WCo4Rh4 [Cm], under biaxial strain of +2% in the (100) plane; r²SCAN; DOS near E_F (about ±0.2 eV): 1.001 states/eV per atom; electron spin polarization in an energy window around E_F: -44.61 %; maximum local spin moment: 1.978 μB
Hf4MnRh3 [P4/mmm]; GGA-PBEsol; DOS near E_F (about ±0.2 eV): 0.734 states/eV per atom
Au2Sb3 [P63/mmc], on the lattice of Au2Bi3; GGA-PBEsol; DOS near E_F (about ±0.2 eV): 0.519 states/eV per atom; C11: 48.01 GPa; C12: 69.77 GPa; C13: 47.55 GPa; C33: 77.20 GPa; C44: -3.19 GPa
face-centered cubic Rh; GGA-PBEsol; DOS near E_F (about ±0.2 eV): 1.290 states/eV per atom; average Fermi velocity: 6.190 10⁵ m/s
Sc5Bi4S [I4/mmm], at the lattice parameters of Sc5Sb4S; r²SCAN; DOS near E_F (about ±0.2 eV): 0.264 states/eV per atom; G_VRH: 44.67 GPa; Hill-averaged Young's modulus: 113.8 GPa; C11: 134.7 GPa; C12: 79.80 GPa; C13: 32.60 GPa
A15 V3Au, under biaxial strain of +0.75% in the (111) plane; GGA-PBEsol; DOS near E_F (about ±0.2 eV): 1.755 states/eV per atom; strain energy per atom: 1.084 meV per atom; average of the two in-plane principal stresses (tension taken as positive): 1.732 GPa
Ga4NP2As [P3m1], at p = 7.5 GPa; r²SCAN; DOS near E_F (about ±0.2 eV): 0.044 states/eV per atom
ZnPbSi4N2 [P-6m2], at the lattice parameters of ZnPbGe4N2; r²SCAN; DOS near E_F (about ±0.2 eV): 0.280 states/eV per atom
TaRh3B [Pm-3m], at the lattice parameters of HfRh3B; r²SCAN; DOS near E_F (about ±0.2 eV): 1.319 states/eV per atom; G_VRH: 28.56 GPa; Hill-averaged Young's modulus: 82.44 GPa; C11: 382.7 GPa; C12: 171.3 GPa; C44: 6.75 GPa
Ta4Mo2C3 [P3m1]; HSE; DOS near E_F (about ±0.2 eV): 0.267 states/eV per atom
NiB4 [R-3m], +1.6% equibiaxial strain in (0001), other strain components zero; GGA-PBEsol; DOS near E_F (about ±0.2 eV): 0.182 states/eV per atom; strain energy per atom: 5.514 meV per atom; average of the two in-plane principal stresses (tension taken as positive): 8.068 GPa
Y2Pt4ZnGa3 [P-4m2]; PBEsol+SOC; DOS near E_F (about ±0.2 eV): 0.435 states/eV per atom
Sb2Te3 [R-3m]; rev-vdW-DF2; DOS near E_F (about ±0.2 eV): 0.273 states/eV per atom
NbMo2CrN4 [P3m1]; SCAN; DOS near E_F (about ±0.2 eV): 0.525 states/eV per atom
VNb7 [P4/mmm]; HSE; DOS near E_F (about ±0.2 eV): 1.242 states/eV per atom
Cr3As [Pm-3n]; LDA; DOS near E_F (about ±0.2 eV): 0.767 states/eV per atom
Zr2PdSi2 [Immm], +3% uniaxial strain along [010]; GGA-PBEsol; DOS near E_F (about ±0.2 eV): 0.619 states/eV per atom; strain energy per atom: 9.337 meV per atom; uniaxial stress σ (positive in tension): 5.967 GPa
PtCu5Al4 [P3m1]; r²SCAN (remark: doubtful); DOS near E_F (about ±0.2 eV): 0.288 states/eV per atom
SbBSe [R-3m], under biaxial strain of +3% in the (0001) plane; r²SCAN; DOS near E_F (about ±0.2 eV): 0.137 states/eV per atom
Co2Pt4AuCu [P4mm]; HSE; DOS near E_F (about ±0.2 eV): 0.349 states/eV per atom; electron spin polarization in an energy window around E_F: -26.12 %; maximum local spin moment: 2.420 μB
ScHfAu4Si2 [Amm2], -2.4% biaxial strain in the (001) plane, other dimensions held; optB88-vdW; DOS near E_F (about ±0.2 eV): 0.278 states/eV per atom
Hf2Mn2Zn [Immm]; LAK; DOS near E_F (about ±0.2 eV): 1.016 states/eV per atom
Pd4Ag3Al [I4/mmm]; r²SCAN; DOS near E_F (about ±0.2 eV): 0.222 states/eV per atom
VFeNi2 [P4/mmm]; rev-vdW-DF2 (remark: doubtful); DOS near E_F (about ±0.2 eV): 0.814 states/eV per atom; average Fermi velocity: 1.833 10⁵ m/s; electron spin polarization in an energy window around E_F: -83.16 %; maximum local spin moment: 1.372 μB